First-principles data

HSE06 on r2SCAN geometries gives an In atom (bonded to 6 O; 3.66 Å from the defect) at an O vacancy (charge 0; the missing O was bonded to 2 Ga and 1 Zn; nearest metals Ga at 2.3 Å, Zn at 2.7 Å, Ga at 3.1 Å, Ga at 3.2 Å and Zn at 3.5 Å) in a-InGaZnO$_{4}$ (remark: such values missed their lab check, which had only other elements; a learned potential made the glass; includes a lasting rearrangement of the glass) a ¹¹⁵In NMR quadrupolar coupling parameter C_Q of 180 MHz.
r2SCAN ΔSCF on r2SCAN+rVV10 geometries gives a C atom (in C7H6O; bonded to H, O and C, and to N of the surface) of reacted benzaldehyde (inserted into a surface Si-N bond) on amorphous Si3N4 with 4.3 NH2 and 4.3 NH per nm² (coverage 0.86 per nm²) (remark: not checked against measurements; one small patch, and a learned potential made the glass; the surface is metastable, as it has a lower form; other products may be lower) a core-level C 1s binding-energy shift (relative to C bonded to H, O and C in gaseous benzaldehyde) of -1.11 eV, an initial-state part of the C 1s shift (relative to C bonded to H, O and C in gaseous benzaldehyde) of 0.33 eV and a final-state (screening) part of the C 1s shift (relative to C bonded to H, O and C in gaseous benzaldehyde) of -1.44 eV.
PBEsol + defect scattering theory gives Pd on Si's site in Pd2Si (P-62m) (the 2c Si site) (remark: not checked against measurements; the crystal distorts easily, so it may depend on the cell; may not be converged with the cell's size; a host atom left its site as it relaxed; may depend on the cell's size) a direction-averaged residual resistivity per atomic percent in the dilute limit of 58.1 μΩ cm per at.%.
LAK on r2SCAN geometries gives an O atom (bonded to 3 Ga at 1.88 to 1.96 Å) in amorphous indium-gallium oxide (1:2 In:Ga) (defect-free, quenched sample 1) (remark: such values missed their lab check; a learned potential made the glass) a ¹⁷O quadrupolar coupling constant C_Q of 5.81 MHz.
rev-vdW-DF2 with HSE06 band edges gives an interstitial copper atom (Cu$_\text{i}$) in 2H-MoSe$_{2}$ (with the pure elements as reservoirs) (remark: a lower state may be missing; not checked against measurements) a defect formation energy E^f for a mid-gap Fermi level of 1.22 eV and a ground-state defect charge for E$_{F}$ − E$_{V}$ = E$_{g}$/2 of 1 e.
PBE0-D3(BJ)/SMD//B3LYP-D4 gives the aqueous cleavage of the Si-O bond of SiF3-OGe(OH)3 (a cluster model of SiGe's oxide) by HF2⁻ (3 further explicit waters, etchant at 1 mol/L, a second alternative to the lowest path found, associative path) (remark: this method missed its lab check; rough, as a constrained structure stands in for a saddle) a Gibbs energy of activation at 25 °C taken as the largest increase from the reactants or any preceding minimum of 32.0 kJ/mol.
r2SCAN + Landauer transport gives Ni at the Σ3 (112)[1-10] symmetric tilt grain boundary in fcc Cu (substituting for Cu, 1.6 solute atoms per nm²) (remark: this method missed its lab check on pure metals' clean boundaries; the solute hardly binds there; the solute's site lies off the boundary plane; may not be converged) an added area-specific resistance vs. the undoped boundary of 0.016 fΩ m², an areal resistance of 0.121 fΩ m², a mean reflection coefficient for electrons of 12.0 % and an area-normalized Landauer conductance of 0.9910 ×10¹⁵ S/m².
B2GP-PLYP-D3(BJ)//ωB97X-D3(BJ) gives gaseous GaF2I (name: difluoroiodogallium) a vertical ionisation energy (VIE) of 10.71 eV.
a collision-limit estimate on ωB97M(2)//PBE0-D3(BJ) with Lindemann falloff gives the gas-phase reaction WO2I → WO2 + I (remark: not checked against measurements) an upper bound on the rate constant as log10(k/s⁻¹), 300 °C, 100 Pa N$_{2}$ of -17.5.
B2GP-PLYP-D3(BJ)//ωB97X-D3(BJ) predicts that the gas-phase dissociative ionization e⁻ + Ga(C5Me5)Me → GaMe⁺ + C5Me5 + 2 e⁻ (remark: not checked against measurements) has an E$_{th}$ (thermochemical, 0 K) of 8.99 eV.
r2SCAN+rVV10 on rev-vdW-DF2 geometries gives an ordered monolayer of the phosphonic acid C18H39O3P (R-PO(OH)2 → RPO3H* + ½ H2, R = octadecyl) on bare Au(111) (3.92 molecules per nm², 2 per cell) (remark: this kind of calculation missed its lab check; such changes were mostly too negative; without the herringbone reconstruction) a work function shift ΔΦ on coating of -0.70 eV.
r2SCAN+rVV10//rev-vdW-DF2 gives the reaction SiI2N(CH3)2* → N(CH3)2* + SiI2* on Si-terminated tetragonal WSi2(112) (remark: the same calculation in rev-vdW-DF2 missed its lab check) an E$_{a}$ from the adsorbed reactant of 0.26 eV.
PBEsol predicts that w-AlN:B with B at 16.7% of cation sites ((0001) film at +3% biaxial strain, one quasi-random Al40B8N48 cell, single domain) (remark: not checked against measurements) has a stiffness matrix element C11 of 309 GPa, a stiffness matrix element C12 of 81 GPa, a stiffness matrix element C13 of 108 GPa, a stiffness matrix element C33 of 297 GPa and a stiffness matrix element C44 of 127 GPa.
RPBE + transition-state theory with a kT/h prefactor gives a dangling bond on a Si atom back-bonded to three Si, near the interface between SiO$_{2}$ and Si-strained Si$_{0.75}$Ge$_{0.25}$(001) (0.8 Å into the Si0.75Ge0.25 from interface 2, total charge 0, reaction: Si-H + H2O → Si-OH + H2) (remark: one path at one site in one model; not checked against measurements) an order of magnitude, log10(k/s⁻¹), of the forward rate with zero-point vibrational energy correction at 125 °C of 0.6, an order of magnitude, log10(k/s⁻¹), of the forward rate with zero-point vibrational energy correction at 400 °C of 5.8, a common logarithm of the zero-point-corrected back-reaction rate in s⁻¹ at 125 °C of -3.8 and a common logarithm of the zero-point-corrected back-reaction rate in s⁻¹ at 400 °C of 3.3.
r2SCAN+rVV10 on rescaled rev-vdW-DF2 geometries predicts that the B_Ta defect 1.2 Å beneath the Si-terminated (10-12) surface of TaSi$_{2}$ (B relaxes off the site) (remark: the same calculation in rev-vdW-DF2 missed its lab check on pure metals; metastable, as the impurity lies over 1 eV lower away from the site) has a formation energy of substitutional B at the Ta site relative to BH$_{3}$(g) − 3/2 H$_{2}$(g) and Ta(s) of 2.67 eV.
r2SCAN gives an added nitrogen atom in amorphous WN (mean over cells, most stable site half filled in equilibrium with ideal N2 gas) (remark: not checked against measurements; a cell of the glass isn't fully settled; a learned potential made the glass) a log10 of the gas pressure in bar at 25 °C of -10.6, a log10 of the gas pressure in bar at 100 °C of -6.6 and a log10 of the gas pressure in bar at 400 °C of 0.4.